DFT results

We ran PBEsol ΔSCF on r2SCAN+rVV10 geometries on a Br atom (bonded to Si of the surface; one of 2 alike) of reacted Br2 (split into 2 × Br (on Si)) on (111) face of silicon whose topmost atoms each carry a single hydrogen atom (adsorbed at an areal density of 0.87/nm²) (remark: its lab check passed, but had no case like this; other products may be lower) and found that its Br 3d5/2 BE (vs. E_vac of the adsorbate-free surface, one-point calibration to experiment) is 73.95 eV. We ran r2SCAN with half a core hole on an O atom (neighbours In at 2.12 Å (which has 6 O), In at 2.24 Å (6 O), In at 2.24 Å (6 O), Zn at 2.48 Å (5 O)) in amorphous multicomponent oxide with In, Ga and Zn cations in a mole ratio of 5:1:3 (quenched structure 6, no defects, broadening of 1 eV, energy axis shifted so the ZnO peak matches experiment) (remark: such values missed their lab check; a learned potential made the glass) and found that its oxygen K-edge XAS onset (0.25 Mb cross-section threshold) is 531.01 eV, its E_centroid (O K-edge XAS, 528–548 eV) is 537.89 eV, its oxygen K-edge absorption peak energy (1st of 4 peaks) is 533.2 eV, its energy of the 2nd of 4 peaks in the O K-edge XANES is 536.8 eV, its O K-edge photoabsorption peak location (no. 3 of 4) is 538.8 eV and its energy position of peak 4 of 4 in the O K-edge X-ray absorption near-edge structure is 543.7 eV. We ran rev-vdW-DF2 on CHCHNH₂* on NiSi(010) (Ni/Si termination, cell with b < a < c) and found that its d(N–H) in the adsorbate is 1.03 angstrom. When a nitrogen monovacancy paired with an yttrium-on-aluminum substitution in wurtzite AlN (P6₃mc) (charge -2, spin 1/2, about Cs symmetry, nucleus: Al with 4 N at 1.86 to 1.90 Å, 5.3 Å from the atom with the most spin, mean of 2 alike) is calculated with PBEsol on HSE06 geometries, the aluminum-27 nuclear quadrupole coupling eQV_zz/h is -2.95 MHz and the local spin population from Voronoi analysis is 0.013 electrons.